Within rev-vdW-DF2, Ge5Se6 in R-3m, rhombohedral (in the unit cell of Ge5Te6) is found to have a mean NN distance of 2.720 Å and a mean distance between the Se site and its first-shell neighbors of 2.844 Å.
Within r²SCAN, FeSbO4 in I41md, tetragonal is found to have a formation energy per atom of -1.6 eV/atom.